Simulation summary

With r2SCAN with HSE06 band edges, we obtain for C_O in CsOH [#62] (growth conditions giving the lowest defect formation energy) (remark: further charges may be stable) a defect formation energy at mid-gap of 3.08 eV. With HSE06, we obtain for a nearest-neighbor V_Ga–Si_Ga pair in wurtzite GaN [#186] a pair binding energy for p-type limit, E_F = E_v (energy released on pairing) of -0.26 eV, a pair binding energy for E_F = E_v + E_g/2 (energy released on pairing) of 1.06 eV, a pair binding energy for n-type limit, E_F = E_c (energy released on pairing) of 1.65 eV and a pair binding energy for neutral defects (energy released on pairing) of 2.72 eV. With r2SCAN, we obtain for the (10-10) face of Cs2HfF6 [#164] (Cs-terminated, with F beneath, from the bulk band edges) an ionisation energy of 7.74 eV. Calculations on Pb4Bi2Po2S5 [#166] with r2SCAN+rVV10 yield an electron affinity of the monolayer of 4.07 eV, a monolayer thickness excluding van der Waals radii of 20.80 Å, a layer strain upon isolation from the bulk of -0.2 %, a centre-to-centre layer separation in the crystal of 23.91 Å and a shortest distance between atoms in adjacent layers of 3.99 Å.